Computed values

Si(110) with an overlayer of SiO2 (model 2), Si atom (bonded to 4 O at 1.61 to 1.65 Å; 4.7 Å from the defect's centre; 4.1 Å into the amorphous SiO2 from the interface) at a Si dangling bond (backed by three O) (charge 0; spin moment 1 μB; 3.5 Å into the amorphous SiO2 from the interface) in a stack
functional: HSE06 ΔSCF
remark: atoms' shifts narrowly missed their lab check; one small model of the interface; the mean of any spin-split line; the frozen core made Si's shifts 12% too large in test molecules; includes this model's interface dipole
core-level Si 2p binding-energy shift (relative to the mean line inside the Si without the defect): 4.19 eV